First-principles data

[HSE06] 4H-SiC, B atom occupying a C lattice site complexed with a Ge atom occupying a Si lattice site, charge-state-specific ground-state geometry (remark: not checked against measurements): relaxation volume (charge 0) = 7.5 Å³, slope of the formation energy with tensile biaxial strain in the (001) plane (charge 0) = -155 meV/%, slope of the formation energy with tensile strain under uniaxial stress along [100] (charge 0, minimum over orientations) = -106 meV/%, slope of the formation energy with tensile strain under uniaxial stress along [100] (charge 0, maximum over orientations) = -6 meV/%